Computed values

Within rSCAN, Mo6SbAs (Pm-3) is found to have an average volume per atom of 15.8 A^3/atom.
Within r2SCAN+D3(BJ), the (110) Zr3Sr2O8 surface (C2/m) (5.6 Å film) is found to have a calculated band gap of 4.03 eV.
Within MACE-MPA-0 (machine-learned potential), Cs substituting for Ba in BaCa3Ir (R-3m) (1 in 7) is found to have an energy of substitution of 0.46 eV.
ZrPd2Cu (Pmmn) was studied in rev-vdW-DF2, where its D(E) averaged from about 0.2 eV below to about 0.2 eV above EF equals 0.408 states/eV per atom.
Within PBEsol, the (11-20) hexagonal perovskite CoRbCl3 surface (6.9 Å film) is found to have a D(E) averaged from about 0.2 eV below to about 0.2 eV above EF of 0.849 states/eV per atom, a spin polarization P close to the Fermi level of -99.30 % and a largest local magnetic moment (spin contribution) of 2.446 μ_B.
Within r²SCAN, Hf5Te4 (I4/m) is found to have a D(E) averaged from about 0.4 eV below to about 0.4 eV above EF of 0.549 states/eV per atom.
Te on the P site (Te_P) (site 6 of 6) in Ga2InP3 (Pm) (1 in 12) was studied in LDA (remark: doubtful: it includes the strain energy of another functional's geometry), where its energy of substitution equals 1.16 eV.
Ge substituting for As (site 5 of 8) in InGa3Al4As8 (Cm) (1 in 24) was studied in r²SCAN (remark: doubtful), where its energy of substitution equals 2.04 eV.
Te on the S site (Te_S) (4-fold site) in V4MgS8 (F-43m) (1 in 32) was studied in r2SCAN+rVV10, where its energy of substitution equals 1.64 eV.
Se on the W site (Se_W) in W2Ba3O9 (R-3c) (1 in 4) was studied in RS-DDH, where its calculated largest energy gap near the Fermi level equals 5.692 eV and its calculated E_gap (HOMO-LUMO) equals 5.692 eV.
BeSiSb2 (I-42d) was studied in SevenNet-l3i5+D3(BJ) (machine-learned potential), where its formation energy per atom equals 0.11 eV/atom.
the (100) CrNa2KO4 surface (I-42m) (5.7 Å film) was studied in PBEsol, where its D(E) averaged from about 0.2 eV below to about 0.2 eV above EF equals 0.594 states/eV per atom, its spin polarization P close to the Fermi level equals 100 % and its largest local magnetic moment (spin contribution) equals 0.749 μ_B.